Computed values

A surface Ru atom (bonded to H, 6 Al and 4 Ru, and to P of the adsorbate; 0.1 Å above the adsorbate-free surface's top heavy atom; one of 2 alike) beside reacted PH3 (split into HP (on Ru) and 2 × H (on Ru)) on bare (110) face of RuAl (surface coverage 1.00 nm⁻²) was studied in r2SCAN ΔSCF on r2SCAN+rVV10 geometries (remark: its lab check passed, but had no case like this; other products may be lower), where its ΔEB(Ru 3d5/2) relative to the substrate line equals 0.56 eV, its Ru 3d5/2 initial-state shift vs. the substrate line equals 0.48 eV and its Ru 3d5/2 final-state shift vs. the substrate line equals 0.08 eV.